Simulation summary

Calculations on ordered Rb2Al0.5In2.5 (I4mm, #107) with hybrid DFT (HSE06) yield a D_calc of 4.146 g/cc, an average nearest-neighbor distance of 3.217 angstrom, a lattice constant a of 6.895 angstrom, a lattice parameter c of 15.89 angstrom, an In–neighbour distance averaged over the 4 closest atoms of 2.933 angstrom and an Al–neighbour distance averaged over the 4 closest atoms of 2.972 angstrom.